PW6B95-D3(BJ)//ωB97X-D3(BJ) predicts that the gas-phase ligand exchange Rh(CH2CHCH2)(CO)2 + Si2H6 → RhH(CO)2 + CH2CHCH2SiH2SiH3 (remark: not checked against measurements; a lower saddle may exist) has a transition-state enthalpy at 298 K (relative to the separated reactants, singlet path, step 2 of 2) of 49.9 kJ/mol. r2SCAN+rVV10 gives ZrO2 in the tetragonal P42/nmc structure with Lu replacing 6.25% of the cations, charge-balanced by vacancies on 1.56% of the O sites (lattice-matched to the polar phase's (001) plane under -2% biaxial strain, own minimum-energy orientation, cation disorder from a single Zr30Lu2O63 SQS) a volume per cation site of 32.95 Å³ and a mean in-plane stress (positive if tensile) of -6.6 GPa. a mean-field microkinetic model on r2SCAN+rVV10//rev-vdW-DF2 (worse than guessing on published processes) gives thermal atomic layer deposition of Ir on Ir(111) using IrH(PF3)4, O3 and H2, pulsed in that order (doses: 10 Pa for 2 s then 100 Pa for 10 s then 100 Pa for 10 s, with 5 s purges) (remark: this model missed its lab check; saturation is unsure, as dense layers rebuild the surface; self-limited growth) a net Ir growth per cycle (100 °C) of 1.5 atoms/nm². RPBE ΔSCF on r2SCAN+rVV10 geometries gives a C atom (bonded to 3 H and C) of intact adsorbed EtSH on bare TiN (100) substrate (θ = 0.86 nm⁻²) (remark: not checked against measurements; the hole is probably overscreened in this small cell) a core-level C 1s binding-energy shift (relative to C bonded to 3 H and C in gaseous EtSH, after adding the adsorbate-free surface's work function) of -1.86 eV.